Task: estimate the PBEsol+D3 result for the HgSbP (11-20) surface [No. 156] (7.7 Å film).
Answer: electron affinity 4.1 eV

Task: estimate the r2SCAN result for the SnPtS<sub>2</sub>Te<sub>2</sub> (010) surface [No. 44] (7.8 Å film).
Answer: electron affinity 4.9 eV

Task: estimate the HSE06 result for the In<sub>5</sub>NP<sub>2</sub>As<sub>2</sub> (010) surface [No. 8] (6.1 Å film).
Answer: electron affinity 4.0 eV

Task: estimate the PBEsol result for the (001) surface of cubic Zr2C [Fd-3m] (4.7 Å film).
Answer: electron affinity 3.6 eV

Task: estimate the LDA result for the ScInAl<sub>2</sub>N<sub>4</sub> (11-20) surface [No. 156] (8.3 Å film).
Answer: electron affinity 3.6 eV

Task: estimate the HISS+SOC result for the Rb<sub>2</sub>MgHF<sub>3</sub> (100) surface [No. 71] (10.1 Å film).
Answer: electron affinity 0.6 eV

Q: What does LDA give for the Bi<sub>2</sub>S<sub>3</sub> (0001) surface [No. 167] (12.4 Å film)?
A: The electron affinity is 3.9 eV.

Q: What does rVV10 give for a sheet of Pt<sub>3</sub>TeS<sub>4</sub>Se [No. 146] (1 layer) (remark: doubtful)?
A: The electron affinity is 4.2 eV.